Computed values

With HISS, we obtain for a Si dangling bond (backed by two Si and one Ge) near the interface of SiO2 on Si0.5Ge0.5(001) strained to Si (0.8 Å into the Si0.5Ge0.5 from interface 2, total charge +1, reaction: Si-H + H on an anion → bare Si + H2) (remark: one path at one site in one model; the H2 is bound to the site; the same calculation in HSE06 missed its lab check) a saddle-point energy referenced to the lone neutral dangling bond, a free H2 molecule and a hole at the Si0.5Ge0.5 VBM of 0.76 eV and a FS energy vs. bare neutral DB, H2(g) and a hole at the Si0.5Ge0.5 VB edge of 0.43 eV.